Calculated properties

* gallium replacing silicon at site 1 (surrounded by 1 Ge and 3 Si) in atomic layer 1 of sample 3 of an amorphous Ti0.33(Si,Ge)0.67 contact on Si0.5Ge0.5: a tunnelling model on r2SCAN (VASP, relaxed) log base 10 of the area-specific contact resistance in Ω cm² -9.20